First-principles data

Task: estimate the HSE06 result for VO (P4/nmm, no. 129) (+0.75% [100]/[001] shear strain) (remark: doubtful: the cell may not be fully relaxed).
Answer: lowest optical-branch frequency at the BZ center (negative for an imaginary mode) 36.74 cm⁻¹

Q: What does r²SCAN give for A15 Mo3Sn (Pm-3n) (-1% biaxial strain in the (001) plane)?
A: The lowest optical-branch frequency at the BZ center (negative for an imaginary mode) is 105.0 cm⁻¹.

Task: estimate the PBEsol result for TiNbCoSi2 (I-4m2, no. 119) (under 7.5 GPa).
Answer: lowest optical-branch frequency at the BZ center (negative for an imaginary mode) 67.10 cm⁻¹

Q: What does SevenNet-l3i5 (machine-learned potential) give for MgZrIrRh (F-43m, no. 216)?
A: The lowest optical-branch frequency at the BZ center (negative for an imaginary mode) is 113.3 cm⁻¹.

Q: What does HSE06 give for ordered In0.2Ga0.8P0.6As0.4 (I-4m2, no. 119)?
A: The lowest optical-branch frequency at the BZ center (negative for an imaginary mode) is 54.01 cm⁻¹.

Q: What does PBEsol give for CsZnSb (P-6m2, no. 187)?
A: The lowest optical-branch frequency at the BZ center (negative for an imaginary mode) is 54.28 cm⁻¹, the mean phonon thermal conductivity κph at a temperature of 300 K is 2.095 W/m-K, the κL perpendicular to c at room temperature is 2.562 W/m-K, the κL,c(300 K) is 1.162 W/m-K and the average lattice thermal conductivity of the isotopically pure crystal at room temperature is 2.127 W/m-K.

Q: What does r²SCAN give for GaAl2NP2 (Imm2) (at 6 GPa)?
A: The lowest optical-branch frequency at the BZ center (negative for an imaginary mode) is 144.4 cm⁻¹, the mean phonon thermal conductivity κph at a temperature of 300 K is 37.63 W/m-K and the average lattice thermal conductivity of the isotopically pure crystal at room temperature is 38.56 W/m-K.

Q: What does r²SCAN give for Ag7Cu (Fmmm, no. 69)?
A: The lowest optical-branch frequency at the BZ center (negative for an imaginary mode) is 60.07 cm⁻¹.

Q: What does SevenNet-l3i5 (machine-learned potential) give for ScZrNi2 (Amm2, no. 38)?
A: The lowest optical-branch frequency at the BZ center (negative for an imaginary mode) is 116.4 cm⁻¹.

Q: What does PBEsol give for B2Al2N3As (Pmm2)?
A: The lowest optical-branch frequency at the BZ center (negative for an imaginary mode) is -210.7 cm⁻¹.

Task: estimate the PBEsol result for W2IrPt (P4/mmm, no. 123).
Answer: lowest optical-branch frequency at the BZ center (negative for an imaginary mode) 95.09 cm⁻¹, phonon-induced electrical resistivity parallel to the basal plane at room temperature 9.514 uOhm cm, c-axis resistivity due to electron-phonon scattering at room temperature 19.95 uOhm cm, electron-phonon coupling strength λ 0.394 and electron MFP at room temperature 10.65 nm

Task: estimate the PET-OMat-S+D3(BJ) (machine-learned potential) result for ordered Ba0.8Ca0.2S (I4/mmm, no. 139).
Answer: lowest optical-branch frequency at the BZ center (negative for an imaginary mode) 26.69 cm⁻¹

Task: estimate the PBEsol result for Ba5Ta4O15 (P-3m1, no. 164) (uniaxially strained by -1.6% along [1-100]).
Answer: lowest optical-branch frequency at the BZ center (negative for an imaginary mode) 62.93 cm⁻¹

Task: estimate the MACE-MPA-0 (machine-learned potential) result for Ag2HgGeS2TeSe (P1).
Answer: lowest optical-branch frequency at the BZ center (negative for an imaginary mode) 20.03 cm⁻¹

Task: estimate the vdW-DF-cx result for rock-salt CdSe (under biaxial strain of +1.2% in the (110) plane).
Answer: lowest optical-branch frequency at the BZ center (negative for an imaginary mode) 79.13 cm⁻¹

Task: estimate the r²SCAN result for BaCaZnAs2 (Cmc21, no. 36).
Answer: lowest optical-branch frequency at the BZ center (negative for an imaginary mode) 63.94 cm⁻¹, mean phonon thermal conductivity κph at a temperature of 300 K 2.127 W/m-K and average lattice thermal conductivity of the isotopically pure crystal at room temperature 2.140 W/m-K